Calculated properties

HSE06 on r²SCAN geometries gives an In atom (neighbours O at 1.99, 2.06, 2.14, 2.14 and 2.51 Å; nearest metal In at 3.13 Å; 2.62 Å from the defect) at interstitial H (charge 0; as H on metal; nearest metals Zn at 1.7 Å, In at 2.6 Å, In at 2.8 Å, In at 3.0 Å and Ga at 3.2 Å) in reduced-density amorphous InGaZnO4 (ρ = 4.75 g cm⁻³) (remark: a learned potential made the glass; the structure isn't a minimum in HSE06; this form is never the stable one in HSE06) a net s spin on the atom (in its PAW sphere) of -0.004 electrons, a net p spin on the atom (in its PAW sphere) of -0.004 electrons and a net d spin on the atom (in its PAW sphere) of 0.002 electrons.